First-principles data

PBEsol run on orthorhombic AlGaN3Y [Imm2, No. 44] finished: electron effective mass = 0.18 mₑ
optB88-vdW run on ZnPbO2 [P4mm], -1% uniaxial strain along [100] finished: V/N = 16.3 Å^3/atom
LAK run on O3Tl4, two-dimensional (2D) nanosheet, isotropic in-plane strain of +2% finished: electron affinity (EA) = 3.34 eV
HSE06 run on cubic Ge7Si [P-43m, No. 215] finished: computed smallest direct gap = 0.690 eV
PET-MAD-S 1.6 (machine-learned potential) run on monoclinic Cl2LiN2Sc [P21/c, No. 14] finished: lowest ω_opt(Γ) (< 0 if imaginary) = -114.6 cm-1
r2SCAN run on InSe, sheet finished: directionally averaged hole effective mass (harmonic mean) = 4.048 mₑ
PBEsol run on monoclinic AlBN5Sc3 [Cm, No. 8] finished: B_0 = 185 GPa
r2SCAN run on cubic CaHfO6SrZr [F-43m, No. 216] finished: ΔH_f = -3.59 eV per atom
PET-OMat-S (machine-learned potential) run on hexagonal CdS3Zn2 [P63mc, No. 186] finished: G_Hill = 26.11 GPa, Young's modulus E in the Hill approximation = 68.53 GPa, C11 = 93.61 GPa, C12 = 44.66 GPa, C13 = 37.54 GPa, C33 = 123.2 GPa
PET-MAD-S 1.6 (machine-learned potential) run on hexagonal HfN2Zr [P-6m2, No. 187] (remark: without LO-TO splitting) finished: ω_max(Γ) = 646 cm-1
r2SCAN run on monoclinic Bi2Fe2Ni2O9 [P21/c, No. 14] finished: largest local spin magnetic moment μ_spin = 4.040 μ_B
LDA run on trigonal SSe3SnV [P3m1, No. 156], using the VPtSSe3 cell parameters finished: net magnetization = 0.20 μ_B/atom
LDA (VWN) run on alpha-AlLiO2 [R-3m, No. 166], P = 6 GPa finished: directionally averaged hole effective mass (harmonic mean) = 1.674 mₑ
PET-OMat-S (machine-learned potential) run on tetragonal GeO6PbTi2 [I4mm, No. 107], -3% (001) biaxial strain, out-of-plane dimension fixed finished: E_strain = 20.66 meV atom⁻¹, mean biaxial stress (tension positive) = -8.440 GPa
PET-OMat-S (machine-learned potential) run on cubic MoPt4Ti [F-43m, No. 216] finished: V/N = 16.6 Å^3/atom
PBE run on tetragonal O9Pb3Ti2Zr [P4mm, No. 99], under biaxial strain of -1.2% in the (100) plane finished: E_strain = 1.470 meV atom⁻¹, mean biaxial stress (tension positive) = -1.407 GPa